DFT results

neighbouring upper- and lower-sublayer Se vacancies in free-standing monolayer 1T-ZrSe₂; dielectric-dependent range-separated hybrid r2SCAN (remark: a further charge may be stable); q_max (stable charge states) 2 e; lowest thermodynamically stable charge state 0.00 e
Pb₂ZrTiO₆ (space group R3m), hafnium substituting for lead (Hf_Pb), at the 3a Wyckoff position with 9 O nearest neighbours, average distance 2.77 Å; hybrid DFT (HSE06) (remark: a lower state may be missing; a further charge may be stable); highest thermodynamically stable charge state 2 e; lowest stable defect charge state 0.00 e
ZrO2 (space group Pca21), Ag on Zr's site; r2SCAN with HSE06 band edges; highest thermodynamically stable charge state 1 e; lowest stable defect charge state -3 e
1T-HfS2 (space group P-3m1), Cl on S's site; hybrid DFT (HSE06) (remark: a further charge may be stable; this method missed its lab check); highest thermodynamically stable charge state 1 e; lowest stable defect charge state 0.00 e
rutile TiO₂ (space group P4₂/mnm), cobalt interstitial (Coᵢ); hybrid DFT (HSE06) (remark: a lower state may be missing; a further charge may be stable; this method missed its lab check); highest thermodynamically stable charge state 4 e; lowest stable defect charge state 0.00 e
AlSb, oxygen substituting for antimony (O_Sb); DD-RSH-CAM (remark: a further charge may be stable; this method missed its lab check); highest thermodynamically stable charge state 1 e
α-Ga₂O₃, zinc interstitial (Znᵢ); r2SCAN with HSE06 band edges (remark: a further charge may be stable; a lower state may be missing); highest thermodynamically stable charge state 2 e; lowest stable defect charge state 0.00 e
HfZrO₄ (space group P-1), boron substituting for zirconium (B_Zr), atomically ordered alloy; r2SCAN with HSE06 band edges (remark: this method missed its lab check); highest thermodynamically stable charge state 3 e; lowest stable defect charge state -1 e
ZnInGaO₄ (space group R3m), nitrogen substituting for oxygen (N_O), at the 3a Wyckoff position with 3 Ga nearest neighbours, average distance 1.91 Å; r2SCAN with HSE06 band edges (remark: this method missed its lab check); highest thermodynamically stable charge state 1 e; lowest stable defect charge state -1 e
wurtzite CdSe (space group P6₃mc), copper interstitial (Cuᵢ); DD-RSH-CAM (remark: a lower state may be missing; this method missed its lab check); highest thermodynamically stable charge state 1 e; lowest stable defect charge state 0.00 e
Ge, tungsten substitutional (W_Ge); hybrid DFT (HSE06) (remark: a charge may not be stable; a further charge may be stable; this method missed its lab check); highest thermodynamically stable charge state 0.00 e; lowest stable defect charge state -1 e
alpha-Si3N4 (space group P31c), Au on Si's site, on the 6c site with 4 N neighbours at a mean 1.74 Å; hybrid DFT (HSE06) (remark: the carriers may be the host's own; a charge may not be stable); highest thermodynamically stable charge state 3 e
cubic diamond (C), hydrogen interstitial (Hᵢ); DD-RSH-CAM (remark: not checked against measurements); highest thermodynamically stable charge state 1 e; lowest stable defect charge state -1 e
B-Ta₂O₅ (space group C2/c), bismuth substituting for tantalum (Bi_Ta); DD-RSH-CAM (remark: the carriers may be the host's own; a charge may not be stable); highest thermodynamically stable charge state 2 e
rhombohedral YOF (space group R-3m), molybdenum substituting for yttrium (Mo_Y); hybrid DFT (HSE06); highest thermodynamically stable charge state 3 e
tetragonal perovskite PbTiO₃, chromium interstitial (Crᵢ); hybrid DFT (HSE06) (remark: a lower state may be missing; a further charge may be stable; a charge may not be stable; this method missed its lab check); highest thermodynamically stable charge state 6 e
zinc blende GeSi, niobium substituting for silicon (Nb_Si); r2SCAN with HSE06 band edges (remark: a charge may not be stable); highest thermodynamically stable charge state 1 e
CdTe, tin substituting for tellurium (Sn_Te); hybrid DFT (HSE06) (remark: a charge may not be stable; a further charge may be stable); highest thermodynamically stable charge state 4 e; lowest stable defect charge state -2 e
wurtzite InN (space group P63mc), interstitial C; hybrid DFT (HSE06) (remark: a further charge may be stable; a lower state may be missing; this method missed its lab check); highest thermodynamically stable charge state 4 e; lowest stable defect charge state 0.00 e
YAl₃N₄ (space group Cm), boron interstitial (Bᵢ), atomically ordered alloy; DD-RSH-CAM (remark: a lower state may be missing; the guest may have taken a host atom's site; this method missed its lab check); highest thermodynamically stable charge state 3 e
2H-MoS₂, phosphorus substituting for sulfur (P_S); r2SCAN+rVV10 with HSE06 band edges (remark: this method missed its lab check); highest thermodynamically stable charge state 0.00 e; lowest stable defect charge state -1 e
zircon-type ZrSiO₄, aluminum substituting for zirconium (Al_Zr); DD-RSH-CAM (remark: this method missed its lab check); highest thermodynamically stable charge state 1 e; lowest stable defect charge state -1 e
α-quartz GeO₂ (space group P3₁21), tantalum substituting for germanium (Ta_Ge); hybrid DFT (HSE06) (remark: this method missed its lab check); highest thermodynamically stable charge state 1 e; lowest stable defect charge state -1 e
B-Nb₂O₅, carbon interstitial (Cᵢ); DD-RSH-CAM (remark: a further charge may be stable; a lower state may be missing; this method missed its lab check); highest thermodynamically stable charge state 4 e; lowest stable defect charge state 0.00 e